crystal, space group, system, functional, result
Hf2Zr2VN5, C2/m, -, PBEsol, atomic volume 11.1 Å^3/atom
La₃Pt₂NiSn₃, -, "(10-10)-cut slab, roughly 13 angstroms thick, using the ordered phase's crystallographic axes", SOGGA, workfunction 2.84 eV
AgIn12Bi6, R-3, "(10-11) surface, 16.2 Å film", PBEsol, film thickness (nucleus to nucleus) 15.21 Å
orthorhombic TaNiP, Pnma, "(100) surface plane, 6.0 Å slab", HISS, density of states N(E) averaged over approximately EF ± 0.2 eV 0.365 states/eV per atom
monoclinic FeCo₂NiB₄, Pm, "iron-site ruthenium, sublattice concentration 1/4", HSE06, density of states N(E) averaged over approximately EF ± 0.4 eV 0.089 states/eV per atom
trigonal ZrNbAlC, P-3m1, "aluminum-site germanium, sublattice concentration 1/8", TM, density of states N(E) averaged over approximately EF ± 0.4 eV 0.376 states/eV per atom
Ba2SrTeO6, R-3, "Ca substituting for Sr, 1 in 4", PBE0, computed largest energy gap near the Fermi level 5.989 eV; computed HOMO-LUMO energy gap ΔEHL 5.989 eV
HoPO4, I41/amd, "(110) surface, 4.9 Å film", PBEsol, E_vac − E_VBM 6.67 eV